* low-density a-InGaZnO4 (ρ = 5.24 g/cm³), O atom (neighbours Ga at 1.91 Å (which has 4 O), Zn at 1.92 Å (4 O), Ga at 1.94 Å (4 O), Zn at 2.43 Å (4 O); 2.71 Å from the defect) at an O vacancy (charge +2; the missing O was bonded to 2 In and 2 Zn; nearest metals In at 2.0 Å, Zn at 2.2 Å, Zn at 2.3 Å, Ga at 3.4 Å and Ga at 3.8 Å): LAK on r2SCAN geometries (remark: such values missed their lab check; a learned potential made the glass; includes a lasting rearrangement of the glass) C_Q (e²qQ/h) of ¹⁷O 3.69 MHz, quadrupolar asymmetry parameter ηQ 0.11
* amorphous ternary oxide containing gallium and zinc in a mole ratio of 1 to 2, O atom (bonded to 4 Zn; 3.61 Å from the defect) at interstitial H (charge -1; as H on metal; nearest metals Ga at 1.5 Å, Zn at 2.2 Å, Zn at 2.3 Å, Zn at 2.9 Å and Zn at 3.4 Å): r²SCAN (remark: such values missed their lab check; a learned potential made the glass; usually not the lowest form at this charge) C_Q (e²qQ/h) of ¹⁷O -2.08 MHz, quadrupolar asymmetry parameter ηQ 0.84
* amorphous multicomponent oxide with In, Ga and Zn cations in a mole ratio of 1:1:2, O atom (bonded to 2 Ga and 1 Zn; 3.57 Å from the defect) at interstitial H (charge +1; as a hydroxyl; nearest metals Zn at 2.3 Å, Zn at 2.5 Å, Ga at 2.5 Å, In at 2.9 Å and Ga at 3.0 Å): r²SCAN (remark: such values missed their lab check; a learned potential made the glass) C_Q (e²qQ/h) of ¹⁷O 4.82 MHz, quadrupolar asymmetry parameter ηQ 0.27
* amorphous multicomponent oxide with In, Ga and Zn cations in a mole ratio of 5:1:6, O atom (bonded to 1 In, 1 Ga and 2 Zn; 2.84 Å from the defect) at interstitial H (charge -1; as H on metal; nearest metals Zn at 1.7 Å, Zn at 1.7 Å, Ga at 2.8 Å, Zn at 3.0 Å and In at 3.1 Å): r²SCAN (remark: such values missed their lab check; a learned potential made the glass; usually not the lowest form at this charge) C_Q (e²qQ/h) of ¹⁷O 1.77 MHz, quadrupolar asymmetry parameter ηQ 0.80
* amorphous multicomponent oxide with In, Ga and Zn cations in a mole ratio of 1:3:2, O atom (bonded to 1 In, 1 Ga and 2 Zn at 1.87 to 2.21 Å), pristine, quenched model 4: r2SCAN with semicore states (remark: such values missed their lab check; a learned potential made the glass) C_Q (e²qQ/h) of ¹⁷O 2.57 MHz
* amorphous multicomponent oxide with In, Ga and Zn cations in a mole ratio of 3:1:2, O atom (bonded to 2 In and 1 Zn at 1.94 to 2.18 Å), pristine, quenched model 4: r2SCAN with semicore states (remark: such values missed their lab check; a learned potential made the glass) C_Q (e²qQ/h) of ¹⁷O 2.39 MHz
* amorphous multicomponent oxide with In, Ga and Zn cations in a mole ratio of 2:1:2, O atom (bonded to 2 In, 1 Ga and 1 Zn; 3.54 Å from the defect) at an O vacancy holding two H (charge +2; as one H on metal and a hydroxyl; the missing O was bonded to 2 In and 2 Zn; nearest metals In at 2.2 Å, In at 2.6 Å, Zn at 2.7 Å, Zn at 3.0 Å and In at 3.8 Å): r²SCAN (remark: such values missed their lab check; a learned potential made the glass; the structure isn't a minimum in HSE06) C_Q (e²qQ/h) of ¹⁷O -1.56 MHz, quadrupolar asymmetry parameter ηQ 0.65
* amorphous ternary oxide containing gallium and zinc in a mole ratio of 1 to 1, O atom (bonded to 3 Ga; 2.84 Å from the defect) at an O vacancy holding two H (charge +2; as one H on metal and a hydroxyl; the missing O was bonded to 2 Ga and 1 Zn; nearest metals Ga at 1.7 Å, Ga at 2.1 Å, Zn at 2.2 Å, Zn at 3.3 Å and Zn at 3.5 Å): r²SCAN (remark: such values missed their lab check; a learned potential made the glass) C_Q (e²qQ/h) of ¹⁷O 5.82 MHz, quadrupolar asymmetry parameter ηQ 0.16
* amorphous In-Ga-Zn oxide (In:Ga:Zn = 4:2:3), O atom (bonded to 3 In and 1 Zn; 3.55 Å from the defect) at an O vacancy holding two H (charge +2; as one H on metal and a hydroxyl; the missing O was bonded to 2 In and 2 Ga; nearest metals Ga at 1.8 Å, Ga at 2.2 Å, In at 2.4 Å, In at 2.5 Å and Zn at 3.5 Å): HSE06 on r2SCAN geometries (remark: such values missed their lab check; a learned potential made the glass) C_Q (e²qQ/h) of ¹⁷O -1.41 MHz
* amorphous ternary oxide containing indium and gallium in a mole ratio of 1 to 1, O atom (bonded to 3 In; 3.11 Å from the defect) at an O vacancy holding one H (charge -1; as H on metal; the missing O was bonded to 2 In and 1 Ga; nearest metals In at 1.8 Å, In at 2.1 Å, Ga at 2.1 Å, In at 3.7 Å and Ga at 3.7 Å): r²SCAN (remark: such values missed their lab check; a learned potential made the glass; metals trap two of the electrons, and in HSE06 such forms are almost never as stable as charge +1) C_Q (e²qQ/h) of ¹⁷O 5.59 MHz, quadrupolar asymmetry parameter ηQ 0.54
* amorphous multicomponent oxide with In, Ga and Zn cations in a mole ratio of 2:1:1, O atom (bonded to 2 In and 1 Ga at 1.84 to 2.13 Å), pristine, quenched model 5: r2SCAN with semicore states (remark: such values missed their lab check; a learned potential made the glass) C_Q (e²qQ/h) of ¹⁷O 4.43 MHz
* amorphous In-Zn oxide (In:Zn = 2:1), O atom (bonded to 2 In and 2 Zn; 3.80 Å from the defect) at interstitial H (charge -1; as a hydroxyl; nearest metals Zn at 2.5 Å, Zn at 2.6 Å, In at 2.6 Å, In at 2.6 Å and In at 2.8 Å): r²SCAN (remark: such values missed their lab check; a learned potential made the glass; it may ionize in a larger cell; metals trap two of the electrons, and in HSE06 such forms are almost never as stable as charge +1; includes a lasting rearrangement of the glass) C_Q (e²qQ/h) of ¹⁷O -2.92 MHz, quadrupolar asymmetry parameter ηQ 0.77
* amorphous multicomponent oxide with In, Ga and Zn cations in a mole ratio of 2:2:1, O atom (bonded to 2 Ga and 1 Zn; 2.74 Å from the defect) at interstitial H (charge -1; as H on metal; nearest metals Ga at 1.7 Å, Zn at 1.8 Å, Zn at 2.7 Å, Ga at 3.0 Å and Ga at 3.1 Å): LAK on r2SCAN geometries (remark: such values missed their lab check; a learned potential made the glass; usually not the lowest form at this charge) C_Q (e²qQ/h) of ¹⁷O 4.62 MHz
* amorphous multicomponent oxide with In, Ga and Zn cations in a mole ratio of 3:1:1, O atom (bonded to 3 In and 1 Zn; 3.24 Å from the defect) at an O vacancy holding one H (charge +1; as H on metal; the missing O was bonded to 1 In and 3 Zn; nearest metals Zn at 2.0 Å, Zn at 2.1 Å, Zn at 2.4 Å, In at 2.5 Å and In at 3.0 Å): LAK on r2SCAN geometries (remark: such values missed their lab check; a learned potential made the glass) C_Q (e²qQ/h) of ¹⁷O -1.95 MHz
* amorphous ternary oxide containing indium and zinc in a mole ratio of 1 to 3, O atom (bonded to 2 In and 2 Zn; 3.87 Å from the defect) at an O vacancy holding one H (charge -1; as H on metal; the missing O was bonded to 1 In and 3 Zn; nearest metals Zn at 2.0 Å, Zn at 2.1 Å, Zn at 2.4 Å, In at 2.5 Å and Zn at 3.1 Å): HSE06 on r2SCAN geometries (remark: such values missed their lab check; a learned potential made the glass; it may ionize in a larger cell; metals trap two of the electrons, and in HSE06 such forms are almost never as stable as charge +1; includes a lasting rearrangement of the glass) C_Q (e²qQ/h) of ¹⁷O 3.69 MHz
* amorphous multicomponent oxide with In, Ga and Zn cations in a mole ratio of 3:2:1, O atom (bonded to 1 In, 1 Ga and 1 Zn; 3.52 Å from the defect) at interstitial H (charge -1; as a hydroxyl; nearest metals Zn at 2.3 Å, In at 2.5 Å, Ga at 2.6 Å, In at 2.8 Å and In at 3.4 Å): r²SCAN (remark: such values missed their lab check; a learned potential made the glass; it may ionize in a larger cell; metals trap two of the electrons, and in HSE06 such forms are almost never as stable as charge +1) C_Q (e²qQ/h) of ¹⁷O -5.29 MHz, quadrupolar asymmetry parameter ηQ 0.82